First-principles data

Task: estimate the r²SCAN+rVV10 result for the reaction O-H* + RuCpEt(CO)2 → O-Ru(C5H5)(CO)2* + C2H6 (first ligand exchange) on α-cristobalite SiO2(101) surface with a single-silanol density of 4.9 nm⁻² (1.63 nm² cell) (remark: not checked against measurements).
Answer: precursor-state adsorption energy before reaction (negative = bound) -0.73 eV, reaction energy from separated reactants to separated products -0.67 eV, energy change from the separated reactants to the separated products, at the energetically preferred site found -0.78 eV, product-complex energy relative to the separated reactants (products adsorbed, not yet desorbed) -0.89 eV and energy of desorption of the gaseous product 0.22 eV

Q: What does r²SCAN+rVV10 give for the reaction SiH2(g) + H* → SiH3* (insertion in a surface bond) at a surface Si atom at a step's edge on Si(001)-(2×1):H with non-rebonded SB steps (4.73 nm² cell) (remark: not checked against measurements; a structure isn't fully relaxed)?
A: The precursor-state adsorption energy before reaction (negative = bound) is -1.18 eV and the energy of the product relative to the separated reactants is -2.82 eV.